{"compound": "CaRuZn", "space_group": "C2/m", "system": "La substituting for Ca, 1 in 12", "method": "DFT (r2SCAN)", "a [Å]": 9.260, "unit cell dimension b [Å]": 5.462, "cell length c [Å]": 5.176, "mean distance between the dopant and its 16 nearest neighbours [Å]": 3.202, "per-atom volume change ΔV/V_0 [%]": 0.671}
{"compound": "tetragonal WO₃", "space_group": "P4/ncc, no. 130", "system": "Li at the W position, on 1 of 8 sublattice sites", "method": "r2SCAN+rVV10", "substitutional energy [eV]": 8.96}
{"compound": "SnGe₃", "space_group": "C2/m, no. 12", "system": "neutral Ge-site vacancy (site 3 of 6), Sn-rich limit, 32-atom supercell", "method": "DFT (r2SCAN)", "energy of formation [eV]": 2.61}
{"compound": "NbAsO₅ (100) surface", "space_group": "P4/n, no. 85", "system": "6.6-Å-thick slab", "method": "hybrid DFT (HSE06)", "mean distance to the closest neighbouring atom [Å]": 1.701, "extent of the slab's atomic coordinates along the surface normal [Å]": 6.635, "shortest interatomic contact [Å]": 1.596}
{"compound": "V₃Ru₄Zn (112̄0) surface", "space_group": "R3̄m, no. 166", "system": "8.4-Å-thick slab", "method": "PET-OMat-S (machine-learned potential)", "E_surf [J/m2]": 2.35}
{"compound": "Mg₄Ga₂N (110) surface", "space_group": "I4₁/amd, no. 141", "system": "4.5-Å-thick slab", "method": "DFT (LDA)", "work function φ [eV]": 3.91}
{"compound": "B₅P₂AsSb₂", "space_group": "R3m, no. 160", "method": "DFT (r2SCAN)", "theoretical largest gap near E_F [eV]": 0.534, "theoretical energy gap between occupied and unoccupied states [eV]": 0.534}
{"compound": "BaBePH", "space_group": "P3m1", "system": "(11-20) surface, 9.9 Å film", "method": "DFT (r2SCAN)", "E_surf [J/m2]": 0.57}
{"compound": "Sc₈CAs₃S₃", "space_group": "R3̄m, no. 166", "method": "DFT (r2SCAN)", "density of states within about 0.4 eV of the Fermi energy [states/eV per atom]": 0.503}
{"compound": "Zr3ZnIn2", "space_group": "P4/mmm", "system": "neutral Zn vacancy, 24-atom cell", "method": "DFT-PBEsol", "density of states within about 0.4 eV of the Fermi energy [states/eV per atom]": 0.765}
{"compound": "TaCu", "system": "slab model of the (101) surface, thickness ≈ 10 Å, indexed as {221} in the underlying cubic cell, Ag substituted for the outermost Cu", "method": "MS-B86bl", "density of states within about 0.2 eV of the Fermi energy [states/eV per atom]": 0.752}
{"compound": "La₅NO₂S₄", "space_group": "P1̄, no. 2", "system": "As at the N position, on 1 of 4 sublattice sites", "method": "r2SCAN+D3(BJ)-ATM", "theoretical largest gap near E_F [eV]": 1.409, "theoretical energy gap between occupied and unoccupied states [eV]": 1.409}
{"compound": "La6AlCrO2", "space_group": "Fm-3m", "method": "DFT (r2SCAN)", "remark": "doubtful: two programs disagree under PBEsol", "density [g cm⁻³]": 6.067, "mean distance to the closest neighbouring atom [Å]": 2.737, "a [Å]": 10.11, "average distance from Al to its 12 nearest neighbors [Å]": 3.575, "average distance from Cr to its 12 nearest neighbors [Å]": 3.575}
{"compound": "Cd₃Zn₂TeSe₄", "space_group": "Cm, no. 8", "method": "WC", "E_mix (ref. Cd₃Zn₂Se₅ and Cd₃Zn₂Te₅, both Cm) [meV/atom]": 7.476}
{"compound": "Hf₄Sb₂AsP", "space_group": "P3̄m1, no. 164", "system": "neutral As interstitial, supercell of 32 atoms", "method": "SCAN", "density of states within about 0.4 eV of the Fermi energy [states/eV per atom]": 0.326}
{"compound": "Al₂InGaTeSeS₂", "space_group": "Pm, no. 6", "method": "DFT-PBEsol", "average distance from In to its 4 nearest neighbors [Å]": 2.621, "average distance from Al to its 4 nearest neighbors [Å]": 2.440}